crystal	symmetry	theory	bulk elastic modulus [GPa]
ZrTi4C5	I4/m	r²SCAN	251
gamma-MgAgSb	-	r²SCAN	66
Zr3BeAlC4	R3m	r²SCAN+rVV10	220
YZr2TaO8	P2/c	r²SCAN	175
Zn3BeSe4	R3m	r²SCAN	68
Sm6Ni20As13	P-6	r²SCAN+rVV10	151
ScSe	P63/mmc	r²SCAN	87
Li2PdSn	F-43m	r²SCAN+rVV10	75